| Compound | Case | Method | Remark | Result |
|---|---|---|---|---|
| Ga_Al defect near the Al2O3-on-Al0.25Ga0.75N(0001) interface | 1.2 Å into the amorphous Al2O3 from interface 2, the N face, (000-1), of Al0.25Ga0.75N against Al2O3, at a site bonded to 1 N + 4 O | DFT-HSE06 | one site in one model; this method missed its lab check | E(+1/0) − EV, with EV of Al0.25Ga0.75N 0.28 eV; conduction band minimum of Al0.25Ga0.75N minus the (+1/0) charge transition level 3.43 eV; defect level (+1/0) above EV of a-Al2O3 1.21 eV; separation between the amorphous Al2O3 conduction-band edge and the +1/0 trap level, EC − Et 4.22 eV |
| Al vacancy near the SiO2/polar-Al0.25Ga0.75N interfaces | 0.6 Å into the Al0.25Ga0.75N from interface 1, the metal face, (0001), of Al0.25Ga0.75N against SiO2, at a site bonded to 3 N + 1 O | DFT-r2SCAN | one site in one model; includes a wider rearrangement of the stack; the same calculation in HSE06 missed its lab check | E(+2/-1) − EV, with EV of Al0.25Ga0.75N 1.01 eV |
| near-interface N dangling bond with mixed back bonds (two Si, one Ga) for Si3N4 on polar-oriented Al0.25Ga0.75N | 1.3 Å into the amorphous Si3N4 from interface 1, the metal face, (0001), of Al0.25Ga0.75N against Si3N4 | DFT-HSE06 | one site in one model; the carrier is trapped on other atoms nearby; involves a charge at which the stack's own anions bond to each other; this method missed its lab check | E(+1/0) − EV, with EV of Al0.25Ga0.75N 1.20 eV |
| a Ga vacancy near the interface of pseudomorphic Al0.25Ga0.75N on GaN(0001) | 4.2 Å into the GaN from interface 2, the N face, (000-1), of GaN against Al0.25Ga0.75N, at a site bonded to 4 N | DFT-HSE06 | one site in one model; this method missed its lab check | E(-1/-2) − EV, with EV of Al0.25Ga0.75N 1.99 eV; conduction band minimum of Al0.25Ga0.75N minus the (-1/-2) charge transition level 1.73 eV; E(-2/-3) − EV, with EV of GaN 2.23 eV; conduction band minimum of GaN minus the (-2/-3) charge transition level 0.98 eV; E(-2/-3) − EV, with EV of Al0.25Ga0.75N 2.40 eV; conduction band minimum of Al0.25Ga0.75N minus the (-2/-3) charge transition level 1.31 eV |